Computed values

* the gas-phase reaction GaCl2(StBu) → GaCl2(SH) + Me2C=CH2: transition-state theory on ωB97M(2)//PBE0-D3(BJ) (remark: not checked against measurements) log10[k∞(200 °C)/s⁻¹] -8.6, log10[k∞(300 °C)/s⁻¹] -4.6, log10[k∞(400 °C)/s⁻¹] -1.7